[PBE] Ta8CoNi3 in P422: crystallographic density Dx = 14.84 g/cm³, nearest-neighbor distance averaged over all atoms = 2.564 angstrom, lattice constant a = 6.204 angstrom, lattice constant c = 4.892 angstrom, mean nearest-neighbour (NN) distance of cobalt for a coordination number of 10 = 2.587 angstrom, mean nearest-neighbour (NN) distance of nickel for a coordination number of 10 = 2.600 angstrom
[PBEsol] Pd₆SiGe₂ in P6̄, No. 174: crystallographic density Dx = 10.34 g/cm³, nearest-neighbor distance averaged over all atoms = 2.477 angstrom, lattice constant a = 6.603 angstrom, lattice constant c = 3.455 angstrom, mean nearest-neighbour (NN) distance of germanium for a coordination number of 9 = 2.591 angstrom, mean nearest-neighbour (NN) distance of silicon for a coordination number of 9 = 2.523 angstrom
[PBEsol] In₃Al₂GaN₆ in Cm, No. 8: crystallographic density Dx = 5.888 g/cm³, nearest-neighbor distance averaged over all atoms = 1.977 angstrom, lattice constant a = 12.26 angstrom, b = 3.315 angstrom, lattice constant c = 7.936 angstrom, β (conventional cell) = 105.0 °
[PBEsol] HfSnGe₂Si₂N₈ in P1, No. 1: crystallographic density Dx = 6.217 g/cm³, nearest-neighbor distance averaged over all atoms = 1.799 angstrom, lattice constant a = 5.789 angstrom, b = 5.833 angstrom, lattice constant c = 6.042 angstrom, mean nearest-neighbour (NN) distance of tin for a coordination number of 4 = 2.023 angstrom
[PBEsol] Sn3Si in P-4m2: crystallographic density Dx = 6.616 g/cm³, nearest-neighbor distance averaged over all atoms = 2.876 angstrom, lattice constant a = 5.591 angstrom, lattice constant c = 3.085 angstrom, mean nearest-neighbour (NN) distance of tin for a coordination number of 6 = 2.985 angstrom, mean nearest-neighbour (NN) distance of silicon for a coordination number of 6 = 2.922 angstrom
[r²SCAN] ZnCd3TeSe2S in Cm: crystallographic density Dx = 5.374 g/cm³, nearest-neighbor distance averaged over all atoms = 2.513 angstrom, lattice constant a = 8.572 angstrom, b = 8.554 angstrom, lattice constant c = 6.070 angstrom, β (conventional cell) = 90.63 °
[r²SCAN] TiGe₂SiO₈ in Pmmn, No. 59: crystallographic density Dx = 5.233 g/cm³, nearest-neighbor distance averaged over all atoms = 1.833 angstrom, lattice constant a = 6.207 angstrom, b = 6.253 angstrom, lattice constant c = 5.710 angstrom, mean nearest-neighbour (NN) distance of titanium for a coordination number of 6 = 1.937 angstrom
[PBEsol] Sc₂InGaAl₂N₆ in C2, No. 5: crystallographic density Dx = 5.567 g/cm³, nearest-neighbor distance averaged over all atoms = 2.089 angstrom, lattice constant a = 5.346 angstrom, b = 9.169 angstrom, lattice constant c = 5.343 angstrom, β (conventional cell) = 110.0 °
[PBEsol] K₈Sn₃SiO₁₂ in Pm, No. 6: crystallographic density Dx = 3.711 g/cm³, nearest-neighbor distance averaged over all atoms = 2.150 angstrom, lattice constant a = 5.582 angstrom, b = 10.20 angstrom, lattice constant c = 6.988 angstrom, β (conventional cell) = 90.25 °
[PBEsol] B₆PN₅ in P31m, No. 157: crystallographic density Dx = 3.388 g/cm³, nearest-neighbor distance averaged over all atoms = 1.611 angstrom, lattice constant a = 4.614 angstrom, lattice constant c = 4.411 angstrom, mean nearest-neighbour (NN) distance of nitrogen for a coordination number of 4 = 1.604 angstrom, mean nearest-neighbour (NN) distance of phosphorus for a coordination number of 4 = 1.843 angstrom
[PBE] Pb4Se3S in Pm-3m: crystallographic density Dx = 7.750 g/cm³, nearest-neighbor distance averaged over all atoms = 3.086 angstrom, lattice constant a = 6.173 angstrom, mean nearest-neighbour (NN) distance of sulfur for a coordination number of 6 = 3.086 angstrom, mean nearest-neighbour (NN) distance of selenium for a coordination number of 6 = 3.086 angstrom
[r²SCAN] CsRbGa₂S₄ in C2, No. 5: crystallographic density Dx = 3.333 g/cm³, nearest-neighbor distance averaged over all atoms = 2.616 angstrom, mean nearest-neighbour (NN) distance of cesium for a coordination number of 8 = 3.664 angstrom, mean nearest-neighbour (NN) distance of rubidium for a coordination number of 8 = 3.661 angstrom
[PBEsol] Hf2TiSiO8 in P2: crystallographic density Dx = 6.558 g/cm³, nearest-neighbor distance averaged over all atoms = 1.876 angstrom, lattice constant a = 5.360 angstrom, b = 5.395 angstrom, lattice constant c = 5.563 angstrom, β (conventional cell) = 118.0 °
[r²SCAN] Al₃PSbAs in Cm, No. 8: crystallographic density Dx = 3.549 g/cm³, nearest-neighbor distance averaged over all atoms = 2.443 angstrom, lattice constant a = 17.76 angstrom, b = 4.083 angstrom, lattice constant c = 8.185 angstrom, β (conventional cell) = 103.4 °
[PBEsol] Ag₂AlInO₄ in P3̄1m, No. 162: crystallographic density Dx = 6.907 g/cm³, nearest-neighbor distance averaged over all atoms = 2.001 angstrom, lattice constant a = 5.333 angstrom, lattice constant c = 12.34 angstrom, mean nearest-neighbour (NN) distance of indium for a coordination number of 6 = 2.163 angstrom, mean nearest-neighbour (NN) distance of aluminum for a coordination number of 6 = 1.946 angstrom
[rev-vdW-DF2] ordered Sn₀.₂₅Ge₀.₇₅Se in Pm3̄m, No. 221: crystallographic density Dx = 5.720 g/cm³, nearest-neighbor distance averaged over all atoms = 2.872 angstrom, lattice constant a = 5.743 angstrom, mean nearest-neighbour (NN) distance of tin for a coordination number of 6 = 2.872 angstrom, mean nearest-neighbour (NN) distance of germanium for a coordination number of 6 = 2.872 angstrom